Formula & Space group & Theory & Theoretical minimum direct band gap [eV] \\
\hline
trigonal In₄Se₃S & P3m1, No. 156 & HSE06 hybrid DFT & 0.997 \\